Simulation summary

harmonic transition-state theory on r²SCAN+rVV10//rev-vdW-DF2 run on scission of surface-bound SiHN(CH3)2 into surface-bound N(CH3)2 and SiH on Mo(111) (remark: the same calculation in rev-vdW-DF2 missed its lab check on barriers) finished: log10 of the forward rate coefficient in s⁻¹ at 200 °C = 8.0, log10 of the forward rate coefficient in s⁻¹ at 300 °C = 9.0, log10 of the forward rate coefficient in s⁻¹ at 400 °C = 9.7, log₁₀(k_−1/s⁻¹), reverse step, per site with θ = 1 for each reacting adsorbate, T = 300 °C = 5.2
harmonic transition-state theory on r²SCAN+rVV10//rev-vdW-DF2 run on the reaction Al(N(CH3)2)* + H* → Al* + HN(CH3)2* on Al-terminated Al3Ti(110) (remark: the same calculation in rev-vdW-DF2 missed its lab check on barriers; the saddle is only one stage's, and another may be higher; a lower minimum lies just before the saddle; DFT didn't follow the whole path) finished: log10 of the forward rate coefficient in s⁻¹ per surface site at 200 °C, for unit coverages of the reactants = 0.9, log10 of the forward rate coefficient in s⁻¹ per surface site at 300 °C, for unit coverages of the reactants = 3.2, log10 of the forward rate coefficient in s⁻¹ per surface site at 400 °C, for unit coverages of the reactants = 4.9
harmonic transition-state theory on RPBE//rev-vdW-DF2 run on the reaction Mo((CH3)3CNH)((CH3)3CN)(NH2)* → Mo((CH3)3CN)2(NH2)* + H* on Mo/N-terminated β-Mo2N(001) (remark: the program warned about an electronic state; the barrier may be too low, as DFT didn't follow the whole path) finished: log10 of the forward rate coefficient in s⁻¹ at 200 °C = 8.1, log10 of the forward rate coefficient in s⁻¹ at 300 °C = 9.2, log10 of the forward rate coefficient in s⁻¹ at 400 °C = 9.9, log₁₀(k_−1/s⁻¹), reverse step, per site with θ = 1 for each reacting adsorbate, T = 300 °C = 4.7
harmonic transition-state theory on RPBE//rev-vdW-DF2 run on Ru(0001) surface step EtC₅H₄(a) + O(a) → cyclo[C(CHCH3)CHCHCHCH](a) + OH(a) finished: log10 of the forward rate coefficient in s⁻¹ per surface site at 200 °C, for unit coverages of the reactants = -0.2, log10 of the forward rate coefficient in s⁻¹ per surface site at 300 °C, for unit coverages of the reactants = 2.1, log10 of the forward rate coefficient in s⁻¹ per surface site at 400 °C, for unit coverages of the reactants = 3.8, log₁₀(k_−1/s⁻¹), reverse step, per site with θ = 1 for each reacting adsorbate, T = 300 °C = 3.7
harmonic transition-state theory on rev-vdW-DF2 run on CH3N(C)CH3* dissociation to CH3N(C)CH2* + H* on the CoAl(110) surface exposing both Al and Co (remark: this method missed its lab check on barriers) finished: log10 of the forward rate coefficient in s⁻¹ at 200 °C = -0.1, log10 of the forward rate coefficient in s⁻¹ at 300 °C = 2.2, log10 of the forward rate coefficient in s⁻¹ at 400 °C = 3.8, log₁₀(k_−1/s⁻¹), reverse step, per site with θ = 1 for each reacting adsorbate, T = 300 °C = 3.8
harmonic transition-state theory on RPBE//rev-vdW-DF2 run on CH3N* dissociation to CH2N* + H* on the NiSi(111) surface exposing both Ni and Si finished: log10 of the forward rate coefficient in s⁻¹ at 200 °C = 1.9, log10 of the forward rate coefficient in s⁻¹ at 300 °C = 3.7, log10 of the forward rate coefficient in s⁻¹ at 400 °C = 5.0, log₁₀(k_−1/s⁻¹), reverse step, per site with θ = 1 for each reacting adsorbate, T = 300 °C = 2.4
harmonic transition-state theory on RPBE//rev-vdW-DF2 run on formation of CH3* and NH2* from CH3NH2* on (021)-oriented C49-TiSi2 with silicon termination (axis convention a < c < b) finished: log10 of the forward rate coefficient in s⁻¹ at 200 °C = -1.1, log10 of the forward rate coefficient in s⁻¹ at 300 °C = 1.5, log10 of the forward rate coefficient in s⁻¹ at 400 °C = 3.4, log₁₀(k_−1/s⁻¹), reverse step, per site with θ = 1 for each reacting adsorbate, T = 300 °C = -10.1, log10 γ at 300 °C, γ = reaction probability per gas-surface collision = -11.0
harmonic transition-state theory on r²SCAN+rVV10//rev-vdW-DF2 run on the reaction CH3CH* + O* → CH2CH* + OH* on Cu(111) (remark: the same calculation in rev-vdW-DF2 missed its lab check on barriers) finished: log10 of the forward rate coefficient in s⁻¹ per surface site at 200 °C, for unit coverages of the reactants = 5.7, log10 of the forward rate coefficient in s⁻¹ per surface site at 300 °C, for unit coverages of the reactants = 6.9, log10 of the forward rate coefficient in s⁻¹ per surface site at 400 °C, for unit coverages of the reactants = 7.8, log₁₀(k_−1/s⁻¹), reverse step, per site with θ = 1 for each reacting adsorbate, T = 300 °C = 2.2
harmonic transition-state theory on rev-vdW-DF2 run on the reaction Rh(acac)(cod)* → Rh(cyclo[CH2CH2CHCHCH2CHCHCH])(acac)* + H* on Rh(111) precovered with 3.8 NH per nm², 1.57 nm² cell, acac: acetylacetonate, cod: 1,5-cyclooctadiene (remark: this method missed its lab check on clean surfaces' barriers; may be too fast, as any rise to the separated fragments isn't counted) finished: log10 of the forward rate coefficient in s⁻¹ at 200 °C = 5.0, log10 of the forward rate coefficient in s⁻¹ at 300 °C = 6.4, log10 of the forward rate coefficient in s⁻¹ at 400 °C = 7.4
harmonic transition-state theory on r²SCAN+rVV10//rev-vdW-DF2 run on CH2CHCHCH* dissociation to CHCHCHCH* + H* on the TiN(100) surface exposing both N and Ti (remark: the same calculation in rev-vdW-DF2 missed its lab check on barriers) finished: log10 of the forward rate coefficient in s⁻¹ at 200 °C = -1.4, log10 of the forward rate coefficient in s⁻¹ at 300 °C = 1.0, log10 of the forward rate coefficient in s⁻¹ at 400 °C = 2.7, log₁₀(k_−1/s⁻¹), reverse step, per site with θ = 1 for each reacting adsorbate, T = 300 °C = 7.6
harmonic transition-state theory on RPBE//rev-vdW-DF2 run on decomposition of adsorbed BC to B and C adatoms on the Ir(111) facet finished: log10 of the forward rate coefficient in s⁻¹ at 200 °C = 2.6, log10 of the forward rate coefficient in s⁻¹ at 300 °C = 4.4, log10 of the forward rate coefficient in s⁻¹ at 400 °C = 5.7, log₁₀(k_−1/s⁻¹), reverse step, per site with θ = 1 for each reacting adsorbate, T = 300 °C = 2.1
harmonic transition-state theory on rev-vdW-DF2 run on elementary step MoF6(ads) + H(ads) → MoF5(ads) + HF(ads) on the Si-terminated (110) surface of Mo3Si (remark: this method missed its lab check on barriers) finished: log10 of the forward rate coefficient in s⁻¹ per surface site at 200 °C, for unit coverages of the reactants = -2.1, log10 of the forward rate coefficient in s⁻¹ per surface site at 300 °C, for unit coverages of the reactants = 0.5, log10 of the forward rate coefficient in s⁻¹ per surface site at 400 °C, for unit coverages of the reactants = 2.4, log₁₀(k_−1/s⁻¹), reverse step, per site with θ = 1 for each reacting adsorbate, T = 300 °C = -1.2
harmonic transition-state theory on optB88-vdW//rev-vdW-DF2 run on Al(CH3)F2* → Al(CH3)F* + F* on the Al-terminated RuAl(100) surface (remark: the same calculation in rev-vdW-DF2 missed its lab check on barriers) finished: log10 of the forward rate coefficient in s⁻¹ at 200 °C = 2.6, log10 of the forward rate coefficient in s⁻¹ at 300 °C = 4.6, log10 of the forward rate coefficient in s⁻¹ at 400 °C = 5.9, log₁₀(k_−1/s⁻¹), reverse step, per site with θ = 1 for each reacting adsorbate, T = 300 °C = 10.4, log10 γ at 300 °C, γ = reaction probability per gas-surface collision = 0.0
harmonic transition-state theory on RPBE//rev-vdW-DF2 run on the reaction Co(EtCp)2* + O* → Co(cyclo[C(CHCH3)CHCHCHCH])(EtCp)* + OH* on Co(0001) (remark: no saddle, and the path may rise further) finished: log10 of the forward rate coefficient in s⁻¹ per surface site at 200 °C, for unit coverages of the reactants = 0.9, log10 of the forward rate coefficient in s⁻¹ per surface site at 300 °C, for unit coverages of the reactants = 3.0, log10 of the forward rate coefficient in s⁻¹ per surface site at 400 °C, for unit coverages of the reactants = 4.5, log₁₀(k_−1/s⁻¹), reverse step, per site with θ = 1 for each reacting adsorbate, T = 300 °C = 13.1
harmonic transition-state theory on r²SCAN+rVV10//rev-vdW-DF2 run on the reaction SiI2OH* → SiIOH* + I* on Si-terminated tetragonal MoSi2(112) (remark: the same calculation in rev-vdW-DF2 missed its lab check on barriers) finished: log10 of the forward rate coefficient in s⁻¹ at 200 °C = 10.4, log10 of the forward rate coefficient in s⁻¹ at 300 °C = 10.8, log10 of the forward rate coefficient in s⁻¹ at 400 °C = 11.0, log₁₀(k_−1/s⁻¹), reverse step, per site with θ = 1 for each reacting adsorbate, T = 300 °C = 7.9
harmonic transition-state theory on optB88-vdW//rev-vdW-DF2 run on bimolecular surface step on Al/Ni-terminated NiAl(110) that takes Ni(tmeda)Cl2* + Al(CH3)3* to Ni(tmeda)Cl* + Al(CH3)3Cl*, tmeda: tetramethylethylenediamine (remark: the same calculation in rev-vdW-DF2 missed its lab check on barriers; close to its periodic image, so may depend on the cell's size; the path may rise further; only an estimate, as no saddle converged; further bonds break past the saddle) finished: log10 of the forward rate coefficient in s⁻¹ per surface site at 200 °C, for unit coverages of the reactants = 8.9, log10 of the forward rate coefficient in s⁻¹ per surface site at 300 °C, for unit coverages of the reactants = 9.4, log10 of the forward rate coefficient in s⁻¹ per surface site at 400 °C, for unit coverages of the reactants = 9.7, log₁₀(k_−1/s⁻¹), reverse step, per site with θ = 1 for each reacting adsorbate, T = 300 °C = 3.2
harmonic transition-state theory on optB88-vdW//rev-vdW-DF2 run on elementary step HCl* + O* → OH* + Cl* on TaSi2(10-12) with Si termination (remark: the same calculation in rev-vdW-DF2 missed its lab check on barriers; the surface itself rearranges) finished: log10 of the forward rate coefficient in s⁻¹ per surface site at 200 °C, for unit coverages of the reactants = 9.0, log10 of the forward rate coefficient in s⁻¹ per surface site at 300 °C, for unit coverages of the reactants = 9.3, log10 of the forward rate coefficient in s⁻¹ per surface site at 400 °C, for unit coverages of the reactants = 9.6, log₁₀(k_−1/s⁻¹), reverse step, per site with θ = 1 for each reacting adsorbate, T = 300 °C = 6.6
harmonic transition-state theory on RPBE//rev-vdW-DF2 run on decomposition of adsorbed Ta(CH3C(CH2)(CH3)N) to an adsorbed Ta atom and adsorbed CH3C(CH2)(CH3)N on the Al-terminated (110) surface of Al3Ta (remark: the surface itself rearranges) finished: log10 of the forward rate coefficient in s⁻¹ at 200 °C = -10.0, log10 of the forward rate coefficient in s⁻¹ at 300 °C = -6.0, log10 of the forward rate coefficient in s⁻¹ at 400 °C = -3.2, log₁₀(k_−1/s⁻¹), reverse step, per site with θ = 1 for each reacting adsorbate, T = 300 °C = 5.3
harmonic transition-state theory on rev-vdW-DF2 run on scission of surface-bound CHCO into surface-bound CH and CO on W(110) (remark: this method missed its lab check on barriers) finished: log10 of the forward rate coefficient in s⁻¹ at 200 °C = 4.7, log10 of the forward rate coefficient in s⁻¹ at 300 °C = 6.2, log10 of the forward rate coefficient in s⁻¹ at 400 °C = 7.2, log₁₀(k_−1/s⁻¹), reverse step, per site with θ = 1 for each reacting adsorbate, T = 300 °C = 2.4
harmonic transition-state theory on optB88-vdW//rev-vdW-DF2 run on loss of one N atom from adsorbed CH2C(CH)N to the surface, forming CH2CCH* and N*, on Al-terminated CuAl2(001) (θ phase) (remark: the same calculation in rev-vdW-DF2 missed its lab check on barriers; the surface itself rearranges) finished: log10 of the forward rate coefficient in s⁻¹ at 200 °C = -0.1, log10 of the forward rate coefficient in s⁻¹ at 300 °C = 2.3, log10 of the forward rate coefficient in s⁻¹ at 400 °C = 4.0
harmonic transition-state theory on r²SCAN+rVV10//rev-vdW-DF2 run on the reaction cyclo[C(CH)CCHCHCH]* → cyclo[C(C)CCHCHCH]* + H* on Al/Sc-terminated Al3Sc(111) (remark: the same calculation in rev-vdW-DF2 missed its lab check on barriers) finished: log10 of the forward rate coefficient in s⁻¹ at 200 °C = -0.4, log10 of the forward rate coefficient in s⁻¹ at 300 °C = 2.0, log10 of the forward rate coefficient in s⁻¹ at 400 °C = 3.7, log₁₀(k_−1/s⁻¹), reverse step, per site with θ = 1 for each reacting adsorbate, T = 300 °C = 6.1
harmonic transition-state theory on optB88-vdW//rev-vdW-DF2 run on reaction Ta((CH3)3CN)N* → TaN* + (CH3)3CN* on N-terminated ε-TaN(10-11) (remark: the same calculation in rev-vdW-DF2 missed its lab check on barriers; no saddle, and the path may rise further) finished: log10 of the forward rate coefficient in s⁻¹ at 200 °C = -0.1, log10 of the forward rate coefficient in s⁻¹ at 300 °C = 2.0, log10 of the forward rate coefficient in s⁻¹ at 400 °C = 3.5, log₁₀(k_−1/s⁻¹), reverse step, per site with θ = 1 for each reacting adsorbate, T = 300 °C = -0.3
harmonic transition-state theory on rev-vdW-DF2 run on scission of SiClF* into SiF* and Cl* on the (011) face of PtSi terminated by Si (axes b < a < c) (remark: this method missed its lab check on barriers) finished: log10 of the forward rate coefficient in s⁻¹ at 200 °C = 7.9, log10 of the forward rate coefficient in s⁻¹ at 300 °C = 8.7, log10 of the forward rate coefficient in s⁻¹ at 400 °C = 9.3, log₁₀(k_−1/s⁻¹), reverse step, per site with θ = 1 for each reacting adsorbate, T = 300 °C = 5.3
harmonic transition-state theory on optB88-vdW//rev-vdW-DF2 run on the reaction SiH4* → SiH3* + H* on Sc/Si-terminated ScSi(010) (axes c < a < b) (remark: the same calculation in rev-vdW-DF2 missed its lab check on barriers) finished: log10 of the forward rate coefficient in s⁻¹ at 200 °C = 10.3, log10 of the forward rate coefficient in s⁻¹ at 300 °C = 10.7, log10 of the forward rate coefficient in s⁻¹ at 400 °C = 11.1, log₁₀(k_−1/s⁻¹), reverse step, per site with θ = 1 for each reacting adsorbate, T = 300 °C = 7.5, log10 γ at 300 °C, γ = reaction probability per gas-surface collision = 0.0
harmonic transition-state theory on rev-vdW-DF2 run on cleavage of fluorine from surface-bound WF3, with WF2 and F both staying adsorbed, on tetragonal WSi2(112) terminated by silicon (remark: this method missed its lab check on barriers; further bonds break past the saddle) finished: log10 of the forward rate coefficient in s⁻¹ at 200 °C = 12.5, log10 of the forward rate coefficient in s⁻¹ at 300 °C = 12.5, log10 of the forward rate coefficient in s⁻¹ at 400 °C = 12.6, log₁₀(k_−1/s⁻¹), reverse step, per site with θ = 1 for each reacting adsorbate, T = 300 °C = -0.2
harmonic transition-state theory on optB88-vdW//rev-vdW-DF2 run on scission of chemisorbed SiN into N and Si adatoms on Si-terminated NbSi2(10-12) (remark: the same calculation in rev-vdW-DF2 missed its lab check on barriers) finished: log10 of the forward rate coefficient in s⁻¹ at 200 °C = 1.8, log10 of the forward rate coefficient in s⁻¹ at 300 °C = 3.7, log10 of the forward rate coefficient in s⁻¹ at 400 °C = 5.0
harmonic transition-state theory on rev-vdW-DF2 run on the reaction cyclo[CH(SiH)CHCHCHCH]* → (Cp)* + SiH* on Si-terminated CoSi2(111) (remark: this method missed its lab check on barriers; the barrier may be too low, as DFT didn't follow the whole path) finished: log10 of the forward rate coefficient in s⁻¹ at 200 °C = 2.4, log10 of the forward rate coefficient in s⁻¹ at 300 °C = 4.0, log10 of the forward rate coefficient in s⁻¹ at 400 °C = 5.2, log₁₀(k_−1/s⁻¹), reverse step, per site with θ = 1 for each reacting adsorbate, T = 300 °C = 4.6
harmonic transition-state theory on rev-vdW-DF2 run on CH3NHCHCH* dissociation to CH3NCHCH* + H* on the CoSi(100) surface exposing both Co and Si (remark: this method missed its lab check on barriers) finished: log10 of the forward rate coefficient in s⁻¹ at 200 °C = 5.8, log10 of the forward rate coefficient in s⁻¹ at 300 °C = 7.0, log10 of the forward rate coefficient in s⁻¹ at 400 °C = 7.8, log₁₀(k_−1/s⁻¹), reverse step, per site with θ = 1 for each reacting adsorbate, T = 300 °C = 6.4
harmonic transition-state theory on RPBE//rev-vdW-DF2 run on surface reaction Al(N(CH3)2)F2(ads) → Al(N(CH3)2)F(ads) + F(ads) on IrAl(110) with Al/Ir termination finished: log10 of the forward rate coefficient in s⁻¹ at 200 °C = 4.6, log10 of the forward rate coefficient in s⁻¹ at 300 °C = 6.1, log10 of the forward rate coefficient in s⁻¹ at 400 °C = 7.1, log₁₀(k_−1/s⁻¹), reverse step, per site with θ = 1 for each reacting adsorbate, T = 300 °C = 10.2, log10 γ at 300 °C, γ = reaction probability per gas-surface collision = -0.4